Computed values

We ran r2SCAN + spin-orbit coupling on hole carriers in Sr2SnO4 (strontium tin oxide) [P42/ncm, tetragonal] (remark: The holes are so heavy that they may hop rather than move in bands, which the calculation assumes) and found that its peak relaxation-time-normalized power factor at 300 K is 12 ×10¹⁰ W/(m K² s), its peak relaxation-time-normalized power factor at 600 K is 14 ×10¹⁰ W/(m K² s) and its peak relaxation-time-normalized power factor at 900 K is 15 ×10¹⁰ W/(m K² s).
We ran HSE06 + spin-orbit coupling on electron carriers in BiTe (bismuth telluride) [P-3m1, trigonal] and found that its peak relaxation-time-normalized power factor at 300 K is 7.8 ×10¹⁰ W/(m K² s) and its peak relaxation-time-normalized power factor at 600 K is 19 ×10¹⁰ W/(m K² s).
We ran DFT-HSE06 on electrons in orthorhombic Y2W3O12 [Pbcn] and found that its peak relaxation-time-normalized power factor at 600 K is 11 ×10¹⁰ W/(m K² s) and its peak relaxation-time-normalized power factor at 900 K is 11 ×10¹⁰ W/(m K² s).
We ran r2SCAN + spin-orbit coupling on electrons in BaCa6V4O17 [R-3m] (remark: The electrons are so heavy that they may hop rather than move in bands, which the calculation assumes) and found that its peak relaxation-time-normalized power factor at 300 K is 3.2 ×10¹⁰ W/(m K² s), its peak relaxation-time-normalized power factor at 600 K is 2.2 ×10¹⁰ W/(m K² s) and its peak relaxation-time-normalized power factor at 900 K is 1.8 ×10¹⁰ W/(m K² s).